First-principles data

reaction Rh(C2H4)2(Cp)* → Rh(C2H4)2* + (Cp)* on Rh(111) precovered with 3.8 NH per nm², slab cell with a surface area of 1.57 nm² / optB88-vdW//rev-vdW-DF2 (remark: the same calculation in rev-vdW-DF2 missed its lab check on clean surfaces' barriers; only an estimate, as no saddle converged) / activation barrier from the adsorbed reactant 0.92 eV
reaction Ru(EtCp)(dmpd)* → Ru(CH3C(CH)CHC(CH2)CH3)(EtCp)* + H* on Ru(10-15) precovered with 5.9 NH per nm², 1.69 nm² cell, dmpd: 2,4-dimethylpentadienyl / optB88-vdW//rev-vdW-DF2 (remark: the same calculation in rev-vdW-DF2 missed its lab check on clean surfaces' barriers; the layer rearranges into a higher form than its reference, and a lower one may exist; the search may have missed a lower arrangement of the layer) / activation barrier from the adsorbed reactant 0.20 eV / energy of the transition state relative to the gas-phase reactant -1.96 eV / energy of the transition state less that on the clean surface, both relative to the gas 1.83 eV
Ir(CH2CHCH2)(CO)3(ads) → Ir(CH2CCH2)(CO)3(ads) + H(ads) on Ir(111) at a CH2CHCH2 precoverage of 3.1 nm⁻², slab cell with a surface area of 1.61 nm² / optB88-vdW//rev-vdW-DF2 (remark: the same calculation in rev-vdW-DF2 missed its lab check on clean surfaces' barriers; a bond is so stretched that an adsorbate may be little more than its pieces; a ligand is bound by another atom than usual; the barrier may be far too high, as the path may not begin at the reactant's lowest pose) / activation barrier from the adsorbed reactant 0.50 eV
the reaction N2H4* → NH2NH* + H* on Mo(110) precovered with 1.1 PhMe per nm², 1.75 nm² cell / RPBE//rev-vdW-DF2 / activation barrier from the adsorbed reactant 0.60 eV / reverse activation barrier from the separately adsorbed products 1.82 eV